[rev-vdW-DF2] CH3C(CH)CH3(ads) → CH3C(C)CH3(ads) + H(ads) on the Ru(10-15) surface: C-H distance in the transition state (breaking bond) = 1.52 Å, magnitude of the transition state's imaginary frequency (rigid slab) = 750 cm-1, net Bader charge on the adsorbate in the transition state = -0.50 e, zero-point correction to the forward barrier = -0.11 eV
[rev-vdW-DF2] the reaction CH2C* + O* → CHC* + OH* on Rh(111): C-H distance in the transition state (breaking bond) = 1.42 Å, H-O distance in the transition state (forming bond) = 1.21 Å, magnitude of the transition state's imaginary frequency (rigid slab) = 1452 cm-1, net Bader charge on the adsorbate in the transition state = -0.91 e, zero-point correction to the forward barrier = -0.17 eV